Calculated properties

According to rev-vdW-DF2, the reaction CH3CHCHC* → CH2CHCHC* + H* on Ir(211) has a C-H distance in the transition state (breaking bond) of 1.20 Å, a magnitude of the transition state's imaginary frequency (rigid slab) of 195 cm-1, a net Bader charge on the adsorbate in the transition state of -0.35 e and a zero-point correction to the forward barrier of -0.08 eV.

According to rev-vdW-DF2, the elementary step CH$_3$C* + * → CH$_2$C* + H* on Mo(110) has a C-H distance in the transition state (breaking bond) of 1.61 Å, a magnitude of the transition state's imaginary frequency (rigid slab) of 949 cm-1, a net Bader charge on the adsorbate in the transition state of -1.07 e and a zero-point correction to the forward barrier of -0.14 eV.

At the rev-vdW-DF2 level, the reaction cyclo[CH2CH2CH2CHCHCH]* → chd* + H* on Ni(111) (chd: 1,3-cyclohexadiene) shows a C-H distance in the transition state (breaking bond) of 1.46 Å, a magnitude of the transition state's imaginary frequency (rigid slab) of 831 cm-1, a net Bader charge on the adsorbate in the transition state of -0.27 e and a zero-point correction to the forward barrier of -0.15 eV.

According to rev-vdW-DF2, *HCO → *CO + *H on the Al/Co-terminated CoAl(110) facet (remark: the saddle is mainly another motion than the bond's breaking) has a C-H distance in the transition state (breaking bond) of 1.15 Å, a magnitude of the transition state's imaginary frequency (rigid slab) of 476 cm-1, a net Bader charge on the adsorbate in the transition state of -1.01 e and a zero-point correction to the forward barrier of -0.08 eV.

According to rev-vdW-DF2, the reaction dmap* → CH3N(CH3)CH2C(CH3)O* + H* on Al/Ni-terminated NiAl(110) (dmap: 1-dimethylamino-2-propoxide) has a C-H distance in the transition state (breaking bond) of 1.73 Å, a magnitude of the transition state's imaginary frequency (rigid slab) of 778 cm-1, a net Bader charge on the adsorbate in the transition state of -1.13 e and a zero-point correction to the forward barrier of -0.19 eV.

According to rev-vdW-DF2, CH$_3$NC(CH$_3$)NCH$_2$* dissociation to CH$_3$NC(CH$_3$)NCH* + H* over the Ru/Si-terminated CsCl-type RuSi(110) slab has a C-H distance in the transition state (breaking bond) of 1.61 Å, a magnitude of the transition state's imaginary frequency (rigid slab) of 684 cm-1, a net Bader charge on the adsorbate in the transition state of -0.92 e and a zero-point correction to the forward barrier of -0.14 eV.

According to rev-vdW-DF2, N(CH$_3$)$_3$_ads → CH$_3$N(CH$_2$)CH$_3$_ads + H_ads on aluminum-terminated Al$_3$Ti(110) has a C-H distance in the transition state (breaking bond) of 1.52 Å, a magnitude of the transition state's imaginary frequency (rigid slab) of 1362 cm-1, a net Bader charge on the adsorbate in the transition state of -0.83 e and a zero-point correction to the forward barrier of -0.19 eV.

At the rev-vdW-DF2 level, the elementary step CH$_3$NC* + O* → CH$_2$NC* + OH* on Cu(111) shows a C-H distance in the transition state (breaking bond) of 1.52 Å, a H-O distance in the transition state (forming bond) of 1.14 Å, a magnitude of the transition state's imaginary frequency (rigid slab) of 928 cm-1, a net Bader charge on the adsorbate in the transition state of -1.07 e and a zero-point correction to the forward barrier of -0.15 eV.

At the rev-vdW-DF2 level, the reaction CH3CH2CHC* → CH3CHCHC* + H* on Sc/Si-terminated ScSi(010) (axes c < a < b) (remark: the program warned about an electronic state) shows a C-H distance in the transition state (breaking bond) of 1.80 Å, a magnitude of the transition state's imaginary frequency (rigid slab) of 790 cm-1, a net Bader charge on the adsorbate in the transition state of -2.23 e and a zero-point correction to the forward barrier of -0.15 eV.

According to rev-vdW-DF2, *CH$_2$CH → *C$_2$H$_2$ + *H on the N/Ti-terminated TiN(100) facet has a C-H distance in the transition state (breaking bond) of 1.53 Å, a magnitude of the transition state's imaginary frequency (rigid slab) of 783 cm-1, a net Bader charge on the adsorbate in the transition state of -0.57 e and a zero-point correction to the forward barrier of -0.14 eV.

At the rev-vdW-DF2 level, the elementary step CHCHCCH* + O* → CHCCHC* + OH* on Ru(10$\bar{1}$5) shows a C-H distance in the transition state (breaking bond) of 1.43 Å, a H-O distance in the transition state (forming bond) of 1.28 Å, a magnitude of the transition state's imaginary frequency (rigid slab) of 1657 cm-1, a net Bader charge on the adsorbate in the transition state of -1.66 e and a zero-point correction to the forward barrier of -0.12 eV.

At the rev-vdW-DF2 level, the reaction C6H6* → cyclo[CCHCHCHCHCH]* + H* on Si-terminated C54-TiSi2(111) shows a C-H distance in the transition state (breaking bond) of 1.50 Å, a magnitude of the transition state's imaginary frequency (rigid slab) of 976 cm-1, a net Bader charge on the adsorbate in the transition state of -0.59 e and a zero-point correction to the forward barrier of -0.18 eV.